Calculated properties

We ran rVV10 on monoclinic C7H5As (Pc, #7) and found that its electron band mass is 1.82 m0.